Computed values

CoPtCu2 (100) in I-4m2, No. 119, 7.4 Å thick film by EAM (force field) → surface energy 2.2 J m-2
Ba2Ca7 (10-11) in P-31m, No. 162, 10.1 Å thick film by r²SCAN → surface energy 0.5 J m-2
Au3CuIn (001) in P21/c, No. 14, 16.6 Å thick film by r²SCAN → surface energy 0.9 J m-2
RuCo2Ag (11-20) in P3m1, No. 156, 3.9 Å thick film by r2SCAN+rVV10 (remark: doubtful: it includes the strain energy of another functional's geometry) → surface energy 2.2 J m-2
TiNbMo4Ru2 (10-10) in R-3m, No. 166, 6.4 Å thick film by GGA-PBEsol → surface energy 2.9 J m-2
ZrAg2In in P4mm, (110) surface, 6.8 Å film by r2SCAN+D3(BJ)-ATM → surface energy 1.3 J m-2
Mg2YAs2 (0001) in P-3m1, No. 164, 13.7 Å thick film by HSEsol (remark: doubtful: it includes the strain energy of another functional's geometry) → surface energy 0.7 J m-2
CaLa2Ni2 (100) in Cmmm, No. 65, 4.1 Å thick film by LDA (remark: doubtful: it includes the strain energy of another functional's geometry) → surface energy 0.9 J m-2
Rh2Pt (100) in I4/mmm, No. 139, 5.4 Å thick film by GGA-PBEsol → surface energy 2.7 J m-2
YbCuAs2 (100) in P4/nmm, No. 129, 7.8 Å thick film by HSEsol (remark: doubtful: it includes the strain energy of another functional's geometry) → surface energy 0.9 J m-2
Zr4Zn2S (100) in C2/m, No. 12, 8.9 Å thick film by HSE (remark: doubtful: it includes the strain energy of another functional's geometry) → surface energy 1.9 J m-2
RhCu2 (0001) in P-3m1, No. 164, 18.8 Å thick film by GGA-PBEsol → surface energy 1.9 J m-2